First-principles data

* Ge (germanium), complex formed by a substitutional N atom and a substitutional C atom, at the measured lattice, charge -2, spin 1/2, about C1 symmetry, nucleus: Ge with 4 Ge at 2.45 to 2.54 Å, 5.61 Å from the atom with the most spin: r²SCAN on HSE06 geometries (remark: probably depends on the cell's size; rough, as it's sensitive to the k-mesh; the isotropic part lacks core polarization) isotropic ⁷³Ge hyperfine coupling a -25.7 MHz, axial ⁷³Ge hyperfine coupling b (A∥ = a + 2b) -3.46 MHz